DFT results

Q: What does DFT-LDA give for neutral $\mathrm{Cu_{i}}$ in paraelectric SbSI (24-atom supercell, referenced to the pure elements) (remark: doubtful: it includes the strain energy of another functional's geometry)?
A: The energy of formation is 0.9 eV.

Task: estimate the r²SCAN+D3(BJ)-ATM result for neutral $\mathrm{Vac_{Ga}}$ in GaIn$_2$P$_2$As (space group Cm) (36-atom supercell, referenced to the pure elements).
Answer: energy of formation 4.4 eV

Task: estimate the WC result for a neutral H interstitial in InGa4N5 (space group Imm2) (30-atom cell, from the pure elements) (remark: doubtful: it includes the strain energy of another functional's geometry).
Answer: energy of formation 2.2 eV

Task: estimate the r2SCAN meta-GGA result for Auᵢ⁰ in Bi₂Au₃KRb₂ (space group R3̄m, no. 166) (32-site supercell, all Δμ = 0 relative to the elemental phases) (remark: doubtful).
Answer: energy of formation 1.0 eV

Task: estimate the r²SCAN+SOC result for neutral $\mathrm{Bi_{Ga}}$ in BiGaZn (space group F$\bar{4}$3m) (24-atom supercell, referenced to the pure elements) (remark: doubtful).
Answer: energy of formation 0.7 eV

Q: What does r2SCAN meta-GGA give for neutral $\mathrm{O_{i}}$ in AuScSi (space group P$\bar{6}$m2) (24-atom supercell, referenced to the pure elements) (remark: doubtful: the cell, or its vacuum, may be too small for this result)?
A: The energy of formation is -3.0 eV.

Q: What does rev-vdW-DF2 give for a neutral Cu vacancy in WMo3Cu2Al10 (space group Cmmm) (32-atom cell, from the pure elements) (remark: doubtful: it includes the strain energy of another functional's geometry)?
A: The energy of formation is 1.3 eV.

Q: What does rVV10 give for neutral $\mathrm{Li_{i}}$ in V$_2$TiHf$_2$Se$_{10}$ (space group P$\bar{3}$m1) (45-atom supercell, referenced to the pure elements)?
A: The energy of formation is -1.7 eV.

Q: What does r2SCAN meta-GGA give for neutral $\mathrm{O_{i}}$ in Zn$_2$Hg$_2$OF$_6$ (space group Fd$\bar{3}$m) (44-atom supercell, referenced to the pure elements)?
A: The energy of formation is 0.9 eV.

Task: estimate the DFT (PBEsol) result for neutral $\mathrm{Vac_{Ge}}$ (site 1 of 6) in ordered Sn$_{0.5}$Ge$_{0.5}$ (space group P3m1) (supercell of 36 atoms, under germanium-rich conditions).
Answer: energy of formation 1.5 eV

Q: What does HSE06 hybrid DFT give for neutral $\mathrm{O_{i}}$ in CuSr$_2$ (space group C2/m) (supercell of 36 atoms, under copper-rich conditions) (remark: doubtful: it includes the strain energy of another functional's geometry)?
A: The energy of formation is -4.9 eV.

Q: What does r2SCAN meta-GGA give for neutral $\mathrm{H_{i}}$ in TeO$_3$ (space group P6$_3$22) (supercell of 48 atoms, under oxygen-rich conditions)?
A: The energy of formation is -0.9 eV.

Task: estimate the r2SCAN meta-GGA result for neutral $\mathrm{Vac_{Si}}$ (next to 3 Pt) in PtIrMg$_4$Si$_2$ (space group P$\bar{6}$m2) (32-atom supercell, referenced to the pure elements) (remark: doubtful).
Answer: energy of formation 1.7 eV

Task: estimate the r2SCAN meta-GGA result for neutral $\mathrm{Vac_{Cu}}$ (next to 3 Ag and 9 Cu) in Cu$_4$Ag$_5$ (space group P$\bar{3}$m1) (supercell of 36 atoms, under copper-rich conditions).
Answer: energy of formation 0.8 eV

Task: estimate the r²SCAN+D3(BJ)+SOC result for neutral $\mathrm{Vac_{P}}$ in CdSiAsP (space group I2$_1$2$_1$2$_1$) (32-atom supercell, referenced to the pure elements) (remark: doubtful: it includes the strain energy of another functional's geometry).
Answer: energy of formation 3.1 eV

Task: estimate the r²SCAN+SOC result for neutral $\mathrm{Vac_{Ta}}$ (next to 1 Al and 13 Ta) in AlTa$_8$ (space group I4/mmm) (supercell of 27 atoms, under aluminum-rich conditions) (remark: doubtful: it includes the strain energy of another functional's geometry).
Answer: energy of formation 3.0 eV

Task: estimate the HSE06 hybrid DFT result for a neutral Sc-on-Ni antisite (11-fold site) in YSc3Ni4 (space group R-3m) (32-atom cell, from the pure elements) (remark: doubtful: it includes the strain energy of another functional's geometry).
Answer: energy of formation 2.3 eV

Q: What does DFT (PBEsol) give for neutral $\mathrm{Vac_{Pb}}$ (site 3 of 3) in SnPb$_6$S$_7$ (space group Immm) (28-atom supercell, referenced to the pure elements) (remark: doubtful: it relaxed to a cell whose proportions differ from the given one's by over 8%)?
A: The energy of formation is 1.8 eV.

Q: What does r2SCAN meta-GGA give for a neutral Zn vacancy (8-fold site) in CaCu2Zn9 (space group P6/mmm) (36-atom cell, from the pure elements) (remark: doubtful)?
A: The energy of formation is 1.0 eV.

Q: What does r²SCAN+rVV10 give for neutral $\mathrm{Vac_{O}}$ (site 2 of 4) in FeAsO$_4$ (space group P$\bar{1}$) (36-atom supercell, referenced to the pure elements) (remark: doubtful: it includes the strain energy of another functional's geometry)?
A: The energy of formation is 2.7 eV.

Task: estimate the HSE06 hybrid DFT result for a neutral Pt-on-La antisite (site 2 of 4) in La8Ru3Pt2 (space group P-1) (26-atom cell, from the pure elements) (remark: doubtful: it includes the strain energy of another functional's geometry).
Answer: energy of formation 0.7 eV

Task: estimate the DFT (PBEsol) result for neutral $\mathrm{Li_{i}}$ in MoSrF$_6$ (space group P312) (24-atom supercell, referenced to the pure elements).
Answer: energy of formation -2.6 eV

Q: What does r2SCAN meta-GGA give for a neutral S vacancy in Mn2SCl2 (space group C2/m) (30-atom cell, from the pure elements) (remark: doubtful: it includes the strain energy of another functional's geometry)?
A: The energy of formation is 4.1 eV.

Task: estimate the r²SCAN+rVV10 result for neutral $\mathrm{Vac_{Nb}}$ in FeRu$_2$Nb (space group P4/mmm) (32-atom supercell, referenced to the pure elements).
Answer: energy of formation 3.3 eV